| formula | space group | case | method | remark | result |
|---|---|---|---|---|---|
| Mg3NiO4 | Pm-3m | temperature: 300 | Boltzmann equation in r2SCAN+U | without scattering by spins | lattice thermal conductivity in its worst direction at 300 K by the Boltzmann equation in r2SCAN+U 39.13 W/(m K); ratio of the best direction's lattice thermal conductivity to the worst's at 300 K by the Boltzmann equation in r2SCAN+U 1.00 |
| Mg<sub>3</sub>VO<sub>4</sub> | Pm-3m | temperature: 300 | Boltzmann equation in r2SCAN+U | without scattering by spins | lattice thermal conductivity in its worst direction at 300 K by the Boltzmann equation in r2SCAN+U 44.63 W/(m K); ratio of the best direction's lattice thermal conductivity to the worst's at 300 K by the Boltzmann equation in r2SCAN+U 1.00 |
| Mg4VO5 | C2/m | - | Boltzmann equation in r2SCAN+U | without scattering by spins | lattice thermal conductivity in its worst direction at 300 K by the Boltzmann equation in r2SCAN+U 21.40 W/(m K); mean lattice thermal conductivity in r2SCAN+U at 300 K 28.5 W/(m K) |